{"formula": "a-GaZnO (Ga:Zn = 2:1)", "case": "O atom (bonded to 1 Ga and 2 Zn at 1.84 to 1.97 Å), quenched structure 8, no defects", "xc": "r²SCAN with semicore states", "remark": "such values missed their lab check; a learned potential made the glass", "¹⁷O quadrupole coupling C_Q (eQV_zz/h) [MHz]": 3.58}
{"formula": "a-InZnO (In:Zn = 2:1)", "case": "O atom (bonded to 4 In; 2.80 Å from the defect) at an O vacancy (charge 0; the missing O was bonded to 3 In; nearest metals In at 1.7 Å, In at 2.1 Å, In at 3.4 Å, In at 3.6 Å and In at 3.8 Å)", "xc": "HSE06 on r²SCAN geometries", "remark": "such values missed their lab check; a learned potential made the glass; it may ionize in a larger cell", "¹⁷O quadrupole coupling C_Q (eQV_zz/h) [MHz]": 1.09}
{"formula": "a-InZnO (In:Zn = 1:5)", "case": "O atom (bonded to 1 In and 3 Zn; 3.72 Å from the defect) at an O vacancy (charge +2; the missing O was bonded to 4 Zn; nearest metals Zn at 1.9 Å, Zn at 2.0 Å, Zn at 2.1 Å, Zn at 2.9 Å and Zn at 3.3 Å)", "xc": "HSE06 on r²SCAN geometries", "remark": "such values missed their lab check; a learned potential made the glass", "¹⁷O quadrupole coupling C_Q (eQV_zz/h) [MHz]": 1.19}
{"formula": "amorphous phase of In-Ga-Zn-O with 1:4:1 cation stoichiometry", "case": "O atom (bonded to 3 Ga; 2.63 Å from the defect) at an O vacancy holding one H (charge -1; as H on metal; the missing O was bonded to 2 Ga and 1 Zn; nearest metals Zn at 1.6 Å, Ga at 1.7 Å, Ga at 1.9 Å, Ga at 3.2 Å and Ga at 3.2 Å)", "xc": "LAK on r²SCAN geometries", "remark": "such values missed their lab check; a learned potential made the glass; metals trap two of the electrons, and in HSE06 such forms are almost never as stable as charge +1", "¹⁷O quadrupole coupling C_Q (eQV_zz/h) [MHz]": 5.75}
{"formula": "amorphous Ga2O3", "case": "O atom (bonded to 3 Ga; 2.86 Å from the defect) at an O vacancy (charge 0; the missing O was bonded to 3 Ga; nearest metals Ga at 1.7 Å, Ga at 1.7 Å, Ga at 2.1 Å, Ga at 3.1 Å and Ga at 3.2 Å)", "xc": "r2SCAN", "remark": "such values missed their lab check; a learned potential made the glass", "¹⁷O quadrupole coupling C_Q (eQV_zz/h) [MHz]": 5.67, "EFG asymmetry parameter η": 0.27}
{"formula": "amorphous phase of In-Ga-Zn-O with 5:1:6 cation stoichiometry", "case": "O atom (bonded to 1 In, 1 Ga and 2 Zn; 3.38 Å from the defect) at an O vacancy holding one H (charge -1; as H on metal; the missing O was bonded to 4 Zn; nearest metals Zn at 1.8 Å, Zn at 1.9 Å, Zn at 2.1 Å, Zn at 2.1 Å and Ga at 3.5 Å)", "xc": "HSE06 on r²SCAN geometries", "remark": "such values missed their lab check; a learned potential made the glass; it may ionize in a larger cell; metals trap two of the electrons, and in HSE06 such forms are almost never as stable as charge +1", "¹⁷O quadrupole coupling C_Q (eQV_zz/h) [MHz]": -1.49}
{"formula": "amorphous phase of In-Ga-Zn-O with 1:1:4 cation stoichiometry", "case": "O atom (neighbours Zn at 1.94 Å (which has 4 O), Zn at 2.02 Å (4 O), Zn at 2.13 Å (3 O), In at 2.15 Å (5 O); 2.59 Å from the defect) at an O vacancy (charge 0; the missing O was bonded to 1 In and 3 Zn; nearest metals Zn at 1.5 Å, Zn at 1.6 Å, Zn at 1.6 Å, In at 2.4 Å and Zn at 3.6 Å)", "xc": "HSE06 on r²SCAN geometries", "remark": "such values missed their lab check; a learned potential made the glass; the sign means little, as η is near 1", "¹⁷O quadrupole coupling C_Q (eQV_zz/h) [MHz]": -2.35, "EFG asymmetry parameter η": 0.90}
{"formula": "a-InZnO (In:Zn = 1:2)", "case": "O atom (of a hydroxyl; neighbours Zn at 2.01 Å (which has 5 O), In at 2.16 Å (6 O); H at 0.971 Å; 0.97 Å from the defect) at interstitial H (charge -1; as a hydroxyl; nearest metals Zn at 2.2 Å, In at 2.5 Å, Zn at 2.5 Å, Zn at 2.6 Å and Zn at 2.7 Å)", "xc": "r2SCAN", "remark": "such values missed their lab check; a learned potential made the glass; it may ionize in a larger cell; metals trap two of the electrons, and in HSE06 such forms are almost never as stable as charge +1; includes a lasting rearrangement of the glass", "¹⁷O quadrupole coupling C_Q (eQV_zz/h) [MHz]": -6.10, "EFG asymmetry parameter η": 0.54}
{"formula": "amorphous In-Ga oxide (In:Ga = 1:2)", "case": "O atom (bonded to 3 Ga at 1.89 to 1.94 Å), defect-free, quenched sample 5", "xc": "r²SCAN with semicore states", "remark": "such values missed their lab check; a learned potential made the glass", "¹⁷O quadrupole coupling C_Q (eQV_zz/h) [MHz]": 3.30}
{"formula": "amorphous phase of In-Ga-Zn-O with 2:3:1 cation stoichiometry", "case": "O atom (bonded to 1 In and 2 Ga at 1.83 to 2.24 Å), quenched structure 5, no defects", "xc": "r²SCAN with semicore states", "remark": "such values missed their lab check; a learned potential made the glass", "¹⁷O quadrupole coupling C_Q (eQV_zz/h) [MHz]": 3.81}
{"formula": "amorphous In-Zn oxide (In:Zn = 1:3)", "case": "O atom (bonded to 1 In and 3 Zn; 3.86 Å from the defect) at an O vacancy holding one H (charge +1; as H on metal; the missing O was bonded to 3 In and 1 Zn; nearest metals In at 2.0 Å, In at 2.3 Å, Zn at 2.6 Å, In at 2.7 Å and In at 3.6 Å)", "xc": "r2SCAN", "remark": "such values missed their lab check; a learned potential made the glass", "¹⁷O quadrupole coupling C_Q (eQV_zz/h) [MHz]": 2.40, "EFG asymmetry parameter η": 0.79}
{"formula": "amorphous phase of In-Ga-Zn-O with 1:3:2 cation stoichiometry", "case": "O atom (bonded to 2 In, 1 Ga and 1 Zn; to 2 In and 1 Ga without the defect; 3.89 Å from the defect) at interstitial H (charge -1; as a hydroxyl; nearest metals Ga at 2.3 Å, Zn at 2.4 Å, Zn at 2.7 Å, In at 2.8 Å and Ga at 2.8 Å)", "xc": "HSE06 on r²SCAN geometries", "remark": "such values missed their lab check; a learned potential made the glass; metals trap two of the electrons, and in HSE06 such forms are almost never as stable as charge +1; includes a lasting rearrangement of the glass", "¹⁷O quadrupole coupling C_Q (eQV_zz/h) [MHz]": 4.70}
{"formula": "amorphous phase of In-Ga-Zn-O with 3:1:2 cation stoichiometry", "case": "O atom (bonded to 2 In and 1 Ga; 3.26 Å from the defect) at an O vacancy holding one H (charge -1; as H on metal; the missing O was bonded to 1 In and 2 Zn; nearest metals Zn at 1.8 Å, Zn at 2.0 Å, In at 2.1 Å, In at 3.3 Å and Ga at 3.4 Å)", "xc": "LAK on r²SCAN geometries", "remark": "such values missed their lab check; a learned potential made the glass; it may ionize in a larger cell; metals trap two of the electrons, and in HSE06 such forms are almost never as stable as charge +1", "¹⁷O quadrupole coupling C_Q (eQV_zz/h) [MHz]": 4.46}
{"formula": "InGaZnO4 (amorphous, low density, 4.75 g/cm³)", "case": "O atom (bonded to 1 Ga and 2 Zn; 2.69 Å from the defect) at an O vacancy with one H 4.3 Å away (charge +1; as H on metal; the missing O was bonded to 2 In and 1 Ga; the metals nearest to the vacant site are Ga at 1.9 Å, In at 2.4 Å, In at 2.9 Å, Zn at 3.3 Å and Zn at 4.0 Å)", "xc": "LAK on r²SCAN geometries", "remark": "such values missed their lab check; a learned potential made the glass", "¹⁷O quadrupole coupling C_Q (eQV_zz/h) [MHz]": -3.89}
{"formula": "amorphous In-Ga oxide (In:Ga = 1:1)", "case": "O atom (bonded to 1 In and 2 Ga at 1.83 to 2.14 Å), defect-free, quenched sample 5", "xc": "LAK on r²SCAN geometries", "remark": "such values missed their lab check; a learned potential made the glass", "¹⁷O quadrupole coupling C_Q (eQV_zz/h) [MHz]": 5.07}
{"formula": "a-GaZnO (Ga:Zn = 5:1)", "case": "O atom (bonded to 3 Ga; 3.16 Å from the defect) at an O vacancy holding one H (charge -1; as H on metal; the missing O was bonded to 2 Ga and 1 Zn; nearest metals Ga at 1.6 Å, Ga at 1.6 Å, Zn at 2.3 Å, Ga at 2.9 Å and Ga at 3.1 Å)", "xc": "HSE06 on r²SCAN geometries", "remark": "such values missed their lab check; a learned potential made the glass; metals trap two of the electrons", "¹⁷O quadrupole coupling C_Q (eQV_zz/h) [MHz]": 5.30}
{"formula": "amorphous In-Ga-Zn oxide (In:Ga:Zn = 3:1:1)", "case": "O atom (bonded to 4 In at 2.12 to 2.37 Å), defect-free, quenched sample 7", "xc": "LAK on r²SCAN geometries", "remark": "such values missed their lab check; a learned potential made the glass", "¹⁷O quadrupole coupling C_Q (eQV_zz/h) [MHz]": -2.08}
{"formula": "a-InZnO (In:Zn = 5:1)", "case": "O atom (bonded to 4 In; to 3 In without the defect; 2.83 Å from the defect) at an O vacancy with one H 2.8 Å away (charge -1; as H on metal; the missing O was bonded to 3 In; the metals nearest to the vacant site are In at 1.5 Å, In at 1.9 Å, In at 2.3 Å, In at 2.8 Å and In at 3.4 Å)", "xc": "r2SCAN", "remark": "such values missed their lab check; a learned potential made the glass; metals trap two of the electrons, and in HSE06 such forms are almost never as stable as charge +1", "¹⁷O quadrupole coupling C_Q (eQV_zz/h) [MHz]": -2.19, "EFG asymmetry parameter η": 0.16}
{"formula": "amorphous phase of In-Ga-Zn-O with 1:3:6 cation stoichiometry", "case": "O atom (bonded to 1 In, 1 Ga and 2 Zn; to 1 In and 3 Zn without the defect; 1.72 Å from the defect) at an O vacancy (charge 0; the missing O was bonded to 2 Ga and 1 Zn; nearest metals Ga at 1.0 Å, Ga at 2.0 Å, Zn at 2.4 Å, Zn at 3.1 Å and Zn at 3.6 Å)", "xc": "LAK on r²SCAN geometries", "remark": "such values missed their lab check; a learned potential made the glass", "¹⁷O quadrupole coupling C_Q (eQV_zz/h) [MHz]": 2.87}
{"formula": "a-InGaO (In:Ga = 2:1)", "case": "O atom (bonded to 4 In at 2.08 to 2.24 Å), quenched structure 5, no defects", "xc": "r²SCAN with semicore states", "remark": "such values missed their lab check; a learned potential made the glass", "¹⁷O quadrupole coupling C_Q (eQV_zz/h) [MHz]": 2.31}
{"formula": "a-GaZnO (Ga:Zn = 1:1)", "case": "O atom (bonded to 2 Ga and 2 Zn at 1.91 to 2.25 Å), quenched structure 8, no defects", "xc": "r²SCAN with semicore states", "remark": "such values missed their lab check; a learned potential made the glass", "¹⁷O quadrupole coupling C_Q (eQV_zz/h) [MHz]": 3.73}
{"formula": "amorphous phase of In-Ga-Zn-O with 1:2:1 cation stoichiometry", "case": "O atom (bonded to 1 In, 1 Ga and 1 Zn; 2.78 Å from the defect) at an O vacancy with one H 2.3 Å away (charge -1; as H on metal; the missing O was bonded to 1 In, 2 Ga and 1 Zn; the metals nearest to the vacant site are Ga at 1.6 Å, In at 1.7 Å, Ga at 2.5 Å, Zn at 2.6 Å and In at 3.7 Å)", "xc": "LAK on r²SCAN geometries", "remark": "such values missed their lab check; a learned potential made the glass; metals trap two of the electrons, and in HSE06 such forms are almost never as stable as charge +1", "¹⁷O quadrupole coupling C_Q (eQV_zz/h) [MHz]": 3.91}
{"formula": "amorphous phase of In-Ga-Zn-O with 1:1:2 cation stoichiometry", "case": "O atom (bonded to 1 In, 1 Ga and 3 Zn; to 1 In, 1 Ga and 2 Zn without the defect; 3.19 Å from the defect) at an O vacancy (charge +2; the missing O was bonded to 4 In; nearest metals In at 2.3 Å, In at 2.4 Å, In at 2.4 Å, Zn at 2.8 Å and In at 3.3 Å)", "xc": "r2SCAN", "remark": "such values missed their lab check; a learned potential made the glass; includes a lasting rearrangement of the glass", "¹⁷O quadrupole coupling C_Q (eQV_zz/h) [MHz]": 2.89, "EFG asymmetry parameter η": 0.81}
{"formula": "amorphous phase of In-Ga-Zn-O with 5:1:3 cation stoichiometry", "case": "O atom (bonded to 4 In at 2.12 to 2.26 Å), quenched structure 5, no defects", "xc": "r²SCAN with semicore states", "remark": "such values missed their lab check; a learned potential made the glass", "¹⁷O quadrupole coupling C_Q (eQV_zz/h) [MHz]": -1.58}
{"formula": "amorphous phase of In-Ga-Zn-O with 2:1:3 cation stoichiometry", "case": "O atom (bonded to 1 In and 3 Zn; to 1 In and 2 Zn without the defect; 2.76 Å from the defect) at interstitial H (charge -1; as H on metal; nearest metals Zn at 1.6 Å, In at 1.9 Å, In at 3.1 Å, In at 3.3 Å and Zn at 3.5 Å)", "xc": "HSE06 on r²SCAN geometries", "remark": "such values missed their lab check; a learned potential made the glass; usually not the lowest form at this charge", "¹⁷O quadrupole coupling C_Q (eQV_zz/h) [MHz]": -3.36}
{"formula": "amorphous phase of In-Ga-Zn-O with 3:2:1 cation stoichiometry", "case": "O atom (bonded to 2 In and 1 Ga; 3.98 Å from the defect) at interstitial H (charge +1; as a hydroxyl; nearest metals Zn at 2.3 Å, Ga at 2.4 Å, In at 2.6 Å, Ga at 3.0 Å and In at 3.0 Å)", "xc": "LAK on r²SCAN geometries", "remark": "such values missed their lab check; a learned potential made the glass", "¹⁷O quadrupole coupling C_Q (eQV_zz/h) [MHz]": 5.12}
{"formula": "amorphous In-Ga-Zn oxide (In:Ga:Zn = 2:1:2)", "case": "O atom (bonded to 1 In, 1 Ga and 1 Zn at 1.86 to 2.07 Å), defect-free, quenched sample 6", "xc": "r²SCAN with semicore states", "remark": "such values missed their lab check; a learned potential made the glass", "¹⁷O quadrupole coupling C_Q (eQV_zz/h) [MHz]": 5.75}
{"formula": "a-InGaO (In:Ga = 3:1)", "case": "O atom (bonded to 4 In; 3.93 Å from the defect) at interstitial H (charge -1; as H on metal; nearest metals In at 1.7 Å, In at 2.0 Å, In at 3.0 Å, In at 3.3 Å and In at 3.4 Å)", "xc": "HSE06 on r²SCAN geometries", "remark": "such values missed their lab check; a learned potential made the glass; usually not the lowest form at this charge", "¹⁷O quadrupole coupling C_Q (eQV_zz/h) [MHz]": -3.24}
{"formula": "a-InGaO (In:Ga = 1:5)", "case": "O atom (bonded to 3 Ga; 3.78 Å from the defect) at interstitial H (charge -1; as a hydroxyl; nearest metals Ga at 2.4 Å, Ga at 2.5 Å, Ga at 2.5 Å, Ga at 2.7 Å and Ga at 2.8 Å)", "xc": "r2SCAN", "remark": "such values missed their lab check; a learned potential made the glass; metals trap two of the electrons, and in HSE06 such forms are almost never as stable as charge +1", "¹⁷O quadrupole coupling C_Q (eQV_zz/h) [MHz]": 6.07, "EFG asymmetry parameter η": 0.30}
{"formula": "amorphous In-Ga-Zn oxide (In:Ga:Zn = 4:1:1)", "case": "O atom (bonded to 3 In; to 4 In without the defect; 3.08 Å from the defect) at an O vacancy holding one H (charge -1; as H on metal; the missing O was bonded to 2 In, 1 Ga and 1 Zn; nearest metals In at 1.7 Å, Ga at 1.8 Å, Zn at 2.3 Å, In at 2.5 Å and Zn at 3.8 Å)", "xc": "r2SCAN", "remark": "such values missed their lab check; a learned potential made the glass; metals trap two of the electrons, and in HSE06 such forms are almost never as stable as charge +1", "¹⁷O quadrupole coupling C_Q (eQV_zz/h) [MHz]": 1.79, "EFG asymmetry parameter η": 0.29}
{"formula": "a-GaZnO (Ga:Zn = 1:2)", "case": "O atom (bonded to 1 Ga and 2 Zn; to 1 Ga and 3 Zn without the defect; 2.91 Å from the defect) at an O vacancy (charge +2; the missing O was bonded to 1 Ga and 3 Zn; nearest metals Zn at 2.1 Å, Zn at 2.3 Å, Zn at 2.5 Å, Ga at 3.1 Å and Zn at 3.3 Å)", "xc": "HSE06 on r²SCAN geometries", "remark": "such values missed their lab check; a learned potential made the glass; includes a lasting rearrangement of the glass", "¹⁷O quadrupole coupling C_Q (eQV_zz/h) [MHz]": 4.35}
{"formula": "a-InZnO (In:Zn = 1:1)", "case": "O atom (bonded to 3 In and 1 Zn; 3.26 Å from the defect) at interstitial H (charge +1; as a hydroxyl; nearest metals Zn at 2.2 Å, In at 2.6 Å, In at 2.7 Å, In at 2.7 Å and In at 2.9 Å)", "xc": "LAK on r²SCAN geometries", "remark": "such values missed their lab check; a learned potential made the glass", "¹⁷O quadrupole coupling C_Q (eQV_zz/h) [MHz]": -1.82}